According to r2SCAN meta-GGA, BaMn2As2 (space group I4/mmm) has a ΔHf of -0.99 eV per atom.

According to r2SCAN meta-GGA, Na2CaUS4 (space group I-4m2) has a ΔHf of -1.88 eV per atom.

At the r2SCAN meta-GGA level, Y4La15Ca (space group #123) shows a ΔHf of -0.01 eV per atom.

According to r2SCAN+rVV10, RbKVSe2S (space group C2/m) has a ΔHf of -1.30 eV per atom.

At the r2SCAN meta-GGA level, FeTiAs (space group #62) shows a ΔHf of -0.67 eV per atom.

At the r2SCAN+U+rVV10 level, FeAs4F18 (space group #14) shows a ΔHf of -2.32 eV per atom.

According to r2SCAN meta-GGA, Pb3Pt3GdCe2 (space group #38) has a ΔHf of -0.94 eV per atom.

At the r2SCAN meta-GGA level, KNaOsF6 (space group P312) shows a ΔHf of -2.46 eV per atom.

At the r2SCAN+U level, Fe2CeSr3O9 (space group #164) shows a ΔHf of -2.59 eV per atom.

At the r2SCAN+U level, Sr2PaNpO6 (space group P21/c) shows a ΔHf of -3.57 eV per atom.

According to r2SCAN meta-GGA, Zn2Pd3Zr3 (space group #193) has a ΔHf of -0.58 eV per atom.

According to r2SCAN meta-GGA, Pt2Hf3Mg (space group #26) has a ΔHf of -0.82 eV per atom.

At the r2SCAN meta-GGA level, ZnRhCa2 (space group #11) shows a ΔHf of -0.42 eV per atom.

According to r2SCAN meta-GGA, Sn2GaIn4 (space group #166) has a ΔHf of 0.07 eV per atom.

At the r2SCAN meta-GGA level, In3AgPt4Sr2 (space group #115) shows a ΔHf of -0.69 eV per atom.

According to r2SCAN meta-GGA, ScP2O7 (space group #4) has a ΔHf of -2.57 eV per atom.

According to r2SCAN+rVV10, C5H10Br2O2 (space group #14) has a ΔHf of -0.35 eV per atom.

According to r2SCAN meta-GGA, Al6Pd4La (space group #187) has a ΔHf of -0.82 eV per atom.

According to r2SCAN meta-GGA, In2Ni9Sb (space group #123) has a ΔHf of -0.07 eV per atom.

According to r2SCAN meta-GGA, Ba4AuGa (space group C2/c) has a ΔHf of -0.40 eV per atom.

At the r2SCAN meta-GGA level, ordered RbHg0.5Cd0.5F3 (space group #225) shows a ΔHf of -2.44 eV per atom.

At the r2SCAN meta-GGA level, InPt9La2 (space group #65) shows a ΔHf of -0.87 eV per atom.

According to r2SCAN+rVV10, K4CrS4 (space group P42/nmc) has a ΔHf of -1.25 eV per atom.

At the r2SCAN meta-GGA level, Rh3MgY2Ge4 (space group #115) shows a ΔHf of -0.79 eV per atom.

According to r2SCAN meta-GGA, CuPt4CoFe2 (space group #99) has a ΔHf of -0.26 eV per atom.

According to r2SCAN meta-GGA, Au2Cu5Pt (space group #139) has a ΔHf of -0.09 eV per atom.

According to r2SCAN+rVV10, CsCuO (space group Cmcm) has a ΔHf of -1.09 eV per atom.

At the r2SCAN meta-GGA level, Sc4Cu3Al (space group P4/mmm) shows a ΔHf of -0.31 eV per atom.

According to r2SCAN meta-GGA, Ga2Rh4NiCr (space group #123) has a ΔHf of -0.45 eV per atom.

According to r2SCAN+rVV10, Bi5GaSr2 (space group #107) has a ΔHf of -0.47 eV per atom.

According to r2SCAN meta-GGA, Tl2InAlF6 (space group R-3) has a ΔHf of -2.69 eV per atom.

According to r2SCAN+rVV10, NbW2MoS8 (space group Pmm2) has a ΔHf of -1.00 eV per atom.